near-interface V_O–F complex for SiO₂ on polar-face 4H-SiC, 5.0 Å inside the amorphous SiO₂ layer from interface 1, which it forms with the Si face ((0001)) of 4H-SiC
functional: DFT-HSE06
remark: one site in one model
total spin magnetization in charge state 0: 1 Bohr magnetons
F–Si bond length, the shortest bond of the F atom, in charge state 0: 1.564 Å
q_IAO(F), charge state 0: -0.54 e
largest atomic Hirshfeld spin population, on Si, charge state 0: 0.64 Bohr magnetons